Computed values

| compound | space group | system | method | remark | result |
|---|---|---|---|---|---|
| amorphous MoO3 with 4.1 OH per nm² (a model of molybdenum's native oxide) | - | reaction RuO4 → RuO4 (which only trades O with the surface, and is left with no bond to it), 1.46 nm² cell | optB88-vdW//r2SCAN+rVV10 | not checked against measurements; a product has no bond to the surface, and might desorb; one patch of a glass that a learned potential made | reaction energy from the separated reactants to the adsorbed products -0.54 eV |
| a-InGaO (In:Ga = 1:5) | - | O atom (bonded to 3 Ga; 3.25 Å from the defect) at an O vacancy holding two H (charge 0; as two H on metals; the missing O was bonded to 3 Ga; nearest metals Ga at 2.0 Å, Ga at 2.0 Å, Ga at 2.5 Å, Ga at 3.2 Å and Ga at 3.6 Å) | r2SCAN | not checked against measurements; a learned potential made the glass; with the core hole its sign may differ | initial-state ΔBE(O 1s) vs. the O mean in the defect-free film -0.35 eV; O 1s binding energy shift in the initial-state approximation, relative to the same atom without the defect -0.06 eV |
| epsilon-Ti2N | P42/mnm | - | r2SCAN | not checked against measurements | SF,open/SF,total 71 %; closed hole pocket share of the Fermi surface area 14 %; closed electron pockets, proportion of FS area 15 % |
| Si2H6 adsorbed on Ni/Si-terminated NiSi(111) precovered with 2.6 Si per nm² | - | 1.16 nm² cell | optB88-vdW//rev-vdW-DF2 | the same calculation in rev-vdW-DF2 missed its lab check on clean surfaces; an adsorbed state may be short-lived; it binds differently on the clean surface | change in E_ads with respect to the pristine surface (positive = less strongly bound) -0.17 eV |